DFT results

Task: estimate the GFN1-xTB (tight binding) result for Sn<sub>3</sub>Si [P3m1].
Answer: volume per atom 30.7 A^3/atom

Task: estimate the GGA-PBE result for Co<sub>2</sub>Ni<sub>3</sub>Cu<sub>2</sub> [R3m] (-2% equibiaxial strain in (0001)).
Answer: average DOS within approximately ±0.2 eV of the Fermi level 0.974 states/eV per atom, spin polarization near E<sub>F</sub> -63.72 %, largest on-site spin moment 1.754 μ_B, E(ε) − E(0) 11.87 meV per atom and mean in-plane stress (negative in compression) -9.001 GPa